DFT results

## Ti$_{3}$TaC$_{4}$ (titanium tantalum carbide) in Cmmm, (110) face, terminated by half a plane of Ti, with 2 C beneath
r2SCAN meta-GGA results
workfunction: 2.82 eV

## Mg-Hf-Zr-Pd compound MgHfZrPd in P4mm, (101) face, Hf-terminated, with Zr beneath
r2SCAN meta-GGA results
workfunction: 3.63 eV

## Hf-Mn-Fe compound Hf$_{2}$MnFe$_{3}$ in R$\bar{3}$m, (0001) face, terminated by 3 Fe, with Hf beneath
r2SCAN meta-GGA results
workfunction: 4.28 eV

## B2 WMo in Pm-3m, (110) surface, ending in WMo over WMo
r2SCAN meta-GGA results
workfunction: 4.70 eV

## Y-Co-Cu compound Y$_{2}$Co$_{2}$Cu in Immm, (101) face, Cu-terminated, with Y beneath
r2SCAN meta-GGA results
workfunction: 3.29 eV

## A15 Nb3Ge in Pm-3n, (100) surface, ending in Nb2Ge over Nb
r2SCAN meta-GGA results
workfunction: 4.02 eV

## B2 TiFe, (100) face, Fe-terminated, with Ti beneath
r2SCAN meta-GGA results
workfunction: 3.83 eV

## FeHC$_{5}$O$_{4}$ in C2/m, (11$\bar{1}$) face, O-terminated, with FeHC beneath
r2SCAN meta-GGA results
workfunction: 5.42 eV